Task: estimate the r²SCAN result for SrIn$_2$GeSi (space group P3m1).
Answer: absorption cross section per particle volume (C$_{abs}$/V) for a small sphere immersed in water, 400 to 700 nm 7.8 μm²/μm³ and absorption cross section per particle volume (C$_{abs}$/V) for a small sphere immersed in water, 700 to 1350 nm 1.4 μm²/μm³

Q: What does r²SCAN give for Mg$_{15}$In$_4$Sn (space group P4/mmm)?
A: The V/N is 22.2 Å³ per atom.